DFT results

DFT-PBEsol predicts that BeZn3Cd2S4Se2 in #1 has a directional harmonic mean hole mass ⟨1/mh*⟩⁻¹ of 0.365 m₀, a G_Hill of 28.25 GPa, a Young's modulus (Voigt–Reuss–Hill average) of 74.76 GPa, a highest zone-center phonon frequency of the computed cell of 515.5 1/cm, a mixing energy relative to Be2CdS2Se and Zn2CdS2Se in the Cmc21 structure of 4.886 meV/atom and a νH of 0.323.
DFT-PBEsol predicts that Sr3Ca3GeO8 in #12 (remark: doubtful) has a directional harmonic mean hole mass ⟨1/mh*⟩⁻¹ of 1.112 m₀.
r2SCAN+D3(BJ) predicts that LaHSe2 in #11 (remark: doubtful) has a directional harmonic mean hole mass ⟨1/mh*⟩⁻¹ of 0.584 m₀.
vdW-DF-cx gives Rb2KAu3Bi2 in #166 a directional harmonic mean hole mass ⟨1/mh*⟩⁻¹ of 0.415 m₀.
DFT-PBEsol gives Cs4SnPb3Sb4 in #156 a directional harmonic mean hole mass ⟨1/mh*⟩⁻¹ of 0.243 m₀, a G_Hill of 10.74 GPa, a Young's modulus (Voigt–Reuss–Hill average) of 27.51 GPa, a C11 of 41.06 GPa, a C12 of 13.38 GPa and a C13 of 14.23 GPa.
DFT-r2SCAN predicts that Sr2CrO2Cl2 in I4/mmm (remark: not the ground state; doubtful) has a directional harmonic mean hole mass ⟨1/mh*⟩⁻¹ of 1.800 m₀.
r2SCAN+D3(BJ)-ATM gives ScCu2GaO4 in P-3m1 (remark: doubtful) a directional harmonic mean hole mass ⟨1/mh*⟩⁻¹ of 2.216 m₀.
PBEsol+D3(BJ) predicts that CsIF2 in #194 has a directional harmonic mean hole mass ⟨1/mh*⟩⁻¹ of 1.732 m₀, a C11 of 21.92 GPa, a C12 of 14.25 GPa, a C13 of 14.66 GPa and a C33 of 20.58 GPa.
TM gives Ca3MgTe4 in #221 a directional harmonic mean hole mass ⟨1/mh*⟩⁻¹ of 0.280 m₀ and a mixing energy relative to CaTe and MgTe in the Fm-3m structure of 38.80 meV/atom.
DFT-PBEsol gives Ag2ZnTiS3Te in #8 (remark: doubtful: the gap is so narrow that the bands may be inverted) a directional harmonic mean hole mass ⟨1/mh*⟩⁻¹ of 0.917 m₀.
AM05 predicts that ordered YSc0.5In0.5N2 in #65 has a directional harmonic mean hole mass ⟨1/mh*⟩⁻¹ of 0.366 m₀.
DFT (LDA) predicts that CuGaC4PN3 in #160 (remark: doubtful) has a directional harmonic mean hole mass ⟨1/mh*⟩⁻¹ of 2.752 m₀.